DFT results

At the MACE-MPA-0 (machine-learned potential) level, Pb2Zn2Se3Te [C2] shows a volume per atom of 32 Å³/atom.

At the DFT-PBEsol level, SrMg2Lu [P4/mmm] (remark: doubtful) shows a mean Fermi speed of 2.804 10⁵ m/s.

At the PET-OMAD-S (machine-learned potential) level, HfTiZn2 [Fm-3m] shows a heat of formation of -0.2 eV/atom.

According to DFT-PBEsol, fluorite-type barium fluoride (ε_biax = -1.6% in the (110) plane) has a lowest optical phonon frequency at Γ (imaginary shown as negative) of 184.2 cm^-1, an average lattice thermal conductivity at 300 K of 7.736 W m-1 K-1 and an average lattice thermal conductivity of the isotopically pure crystal at 300 K of 7.758 W m-1 K-1. Measurements on unstrained BaF2 (Fm-3m) find a thermal conductivity of 0.109 W/(cm K), or 10.9 W/(m K) (single crystal, 305 K).